First-principles data

Compound & Space group & System & Theory & Result \\
\hline
Ti$_{3}$MoNi$_{2}$ & P4/mmm, #123 & - & r2SCAN & density of states within about 0.2 eV of the Fermi level 1.074 states/eV per atom \\
CoPt4Pd & P4/mmm & (110) surface, 7.7 Å film & PBEsol & density of states within about 0.2 eV of the Fermi level 1.336 states/eV per atom; spin polarisation near the Fermi level -17.33 %; largest spin moment on one atom 2.108 μB \\